With DD-RSH-CAM, we obtain for silicon-site nickel (NiSi) in zinc-blende Ge0.5Si0.5 (remark: a further charge may be stable; this method missed its lab check) a highest stable charge of 0.00 e.

Calculations on the reaction Al* + 3 F* + 3 SiCl4(g) → Al vacancy + AlCl3(g) + 3 SiFCl3(g) at a top Al atom (originally bonded to 5 F) on glassy AlF3 (periodic surface cell, 1.39 nm² in area) with HSE06-D3(BJ)//r²SCAN+rVV10 (remark: r2SCAN+rVV10 missed its lab check on which materials etch; one site of one small amorphous model) yield an overall reaction energy per atom removed of 3.09 eV.

With ωB97M-V//ωB97X-D3(BJ), we obtain for the gas-phase dissociation CHF2CHF⁺ → CHF=CHF + F⁺ (parent molecule: 1,2,2-trifluoroethyl radical) (remark: not checked against measurements) a dissociation energy at 0 K of 10.67 eV.

Calculations on the band of the Si-H stretch of SiH bonded to three Si (one mode per cell) at the reacting site after the step SiH4(g) → SiH3* + H* (at the two atoms of one dimer (bare Si and bare Si)) on clean Si(001)-2×1 (2.4 nm² cell) with r²SCAN+rVV10 (remark: not checked against measurements; this method's intensities are noisy on Si and Ge, and weak ones by twofold or more; the product may have lower forms) yield an infrared intensity (per cell, field normal to the surface) of 9.3 km/mol.

With ωB97M-V/SMD//B3LYP-D4, we obtain for the breaking of the silicon-silicon bond in Si(SiH3)2F-SiH3 (a molecular model of silicon) by the OH⁻ ion in water (extra explicit waters: 3, etchant: 1 M, mechanism: associative) (remark: this method missed its lab check) a Gibbs energy of the reactant complex relative to the separated reactants (25 °C) of 16.3 kJ/mol, a Gibbs energy of the first intermediate relative to the separated reactants (adduct, 25 °C) of -14.5 kJ/mol, a Gibbs energy of the second intermediate relative to the separated reactants (with the bond broken and a new group on the center, 25 °C) of 3.8 kJ/mol, a Gibbs energy of the third transition state relative to the separated reactants (H transfer, 25 °C) of 5.7 kJ/mol and a Gibbs energy of the product complex relative to the separated reactants (25 °C) of -107.2 kJ/mol.

Calculations on wurtzite Al0.75Sc0.25N with Y on 8.33% of the cation sites ((0001) film at +1% biaxial strain, one quasi-random Al32Sc12Y4N48 cell, single domain) with r²SCAN+rVV10 (remark: this method missed its lab check) yield a piezoelectric constant d33,f of a clamped film (along its normal) of 12.81 pm/V.

With DFT-LDA, we obtain for P42/nmc ZrO2 containing 3.12 cation% Y, 3.12 cation% Sc and compensating vacancies on 1.56% of O sites (stress-free, Zr30YScO63 SQS supercell, one configuration) (remark: the same calculation in r2SCAN+rVV10 missed its lab check) a mean static permittivity (at fixed strain) of 37.3, a lowest principal static permittivity (at fixed strain) of 21.9, a middle principal static permittivity (at fixed strain) of 43.3 and a highest principal static permittivity (at fixed strain) of 46.9.

Calculations on the B step edge (close-packed, triangular microfacet) on the (111) face of nickel disilicide (NiSi2) (fluorite structure, unreconstructed, full Si-Ni-Si trilayer termination, stoichiometric single-layer step on vicinal (553), terrace width 14.3 Å, most stable edge in PBEsol at midpoint chemical potentials, lowest-coordinated edge atom 6-fold Ni) with LDA on rescaled PBEsol geometries (remark: rough, as it depends on the slab's thickness; such dipoles came out smaller than the few measured ones) yield a step dipole moment per period (positive if it lowers the work function) of -0.156 D.

Calculations on the reaction TaCl5 → TaCl4* + Cl* on bare Ru(0001) surface (A = 1.01 nm², P = 10 Pa) with transition-state theory on optB88-vdW//r²SCAN+rVV10 (remark: r2SCAN+rVV10 missed its lab check on sticking probabilities) yield a Arrhenius activation energy of the reaction from the adsorbed state (250 °C) of 0.13 eV, a log10 of the rate constant of the reaction from the adsorbed state in s⁻¹ (250 °C) of 11.3, a log10 of the reverse rate constant in s⁻¹ (250 °C) of 5.1 and a log10 of the reaction probability per collision (250 °C) of 0.0.

With HSE06 on r²SCAN geometries, we obtain for an In atom (bonded to 5 O; to 4 O without the defect; 2.91 Å from the defect) at interstitial H (charge +1; as a hydroxyl; nearest metals Zn at 2.6 Å, In at 2.8 Å, Zn at 2.8 Å, In at 2.9 Å and Ga at 3.0 Å) in amorphous In-Ga-Zn oxide (In:Ga:Zn = 5:1:3) (remark: such values missed their lab check, which had only other elements; a learned potential made the glass; includes a lasting rearrangement of the glass; the sign means little, as η is near 1) a quadrupole coupling C_Q of ¹¹⁵In of 184 MHz.

With optB88-vdW//r²SCAN+rVV10, we obtain for the reaction Ru(dmbd)(CO)3 → C9H9O3Ru* + H* (by C-H scission; Ru(dmbd)(CO)3 = tricarbonyl(2,3-dimethylbutadiene)ruthenium) on bare Pt(111) (1.07 nm² cell) (remark: not checked against measurements; its electronic state is in doubt) a reaction energy (from the separated reactants to the adsorbed products) of -2.38 eV.

Calculations on a Ga atom (neighbours O at 1.88, 1.93, 1.93 and 2.07 Å; nearest metal Zn at 2.81 Å; 1.76 Å from the defect) at an O vacancy (charge +1; the missing O was bonded to 2 Ga and 1 Zn; nearest metals Ga at 1.5 Å, Ga at 1.8 Å, Zn at 2.0 Å, In at 3.2 Å and Zn at 3.2 Å) in amorphous InGaZnO_x (In/Ga/Zn molar ratio 1/1/2) with LAK on r²SCAN geometries (remark: not checked against measurements; a learned potential made the glass; the structure isn't a minimum in HSE06; the isotropic part lacks core polarization; this form is never the stable one in HSE06) yield an isotropic ⁶⁹Ga hyperfine coupling of 345 MHz, a principal ⁶⁹Ga hyperfine value (smallest in size) of 306 MHz, a principal ⁶⁹Ga hyperfine value (middle in size) of 307 MHz and a principal ⁶⁹Ga hyperfine value (largest in size) of 423 MHz.